First-principles data

## rhombohedral MgFe₂PdO₆ in R3
HSE results
computed energy gap: 2.82 eV

## hexagonal LaPd₂Ga₃ in P6/mmm
r²SCAN results
electrical resistivity of a square nanowire 8 nm wide at room temperature (r2SCAN, with any SOC correction): 29.4 μΩ·cm
r2SCAN Drude scattering time τ of electrons at room temperature, including any SOC correction: 7.9 fs
r2SCAN Ziman electron-phonon resistivity at 77 K, SOC-corrected where applicable: 3.72 μΩ·cm
unscreened plasma frequency (r2SCAN, spin-orbit corrected where applicable): 5.72 eV
phonon-limited TCR at room temperature (r2SCAN, including any SOC correction): 0.348 % per K
ρ_max/ρ_min over directions (r2SCAN, SOC-corrected where applicable): 1.01

## orthorhombic Sc₅Sb₄Se in Immm
r2SCAN, with independent particles results
film extinction coefficient at 365 nm: 2.19
thin-film refractive index (n) at λ = 365 nm: 2.69

## trigonal Sc₉Ga₃O₂ in P-3m1
r²SCAN results
average volume per atom: 17.8 A^3/atom

## rhombohedral ordered CdTe₀.₅S₀.₅ in R3m
HSE06+D3 results
average volume per atom: 28.8 A^3/atom

## orthorhombic Zr₄SiC₂ in Cmcm, (001) facet
r²SCAN results
surface energy per unit area: 2.04 J/m²

## monoclinic Ag₂HgGeS₄ in Pc, (032) facet
r²SCAN results
remark: perhaps lowered by a distortion
surface energy per unit area: 0.27 J/m²

## ScNiCu in Cmcm
G0W0@r2SCAN results
τe at 2 eV (G₀W₀): 4.9 fs
G0W0 electron inelastic scattering length at 2 eV: 1.6 nm
G0W0 electron inelastic scattering length at 5 eV: 0.44 nm
G0W0 hole lifetime at 2 eV: 5.1 fs
G0W0 hole inelastic mean free path at 2 eV: 0.5 nm